Calculated properties

Formula & Space group & Functional & Volume [Å³/atom] \\
\hline
Hg₃As₄O₁₂I₂ & No. 2 & r2SCAN+rVV10 & 16.5 \\